Simulation summary

1. Cd2Sn3O8 (C2/m): LDA calculated energy gap 1.19 eV
2. scandium aluminate (C2/m, no. 12), +1.5% (001) biaxial strain, out-of-plane dimension fixed: LDA calculated energy gap 3.94 eV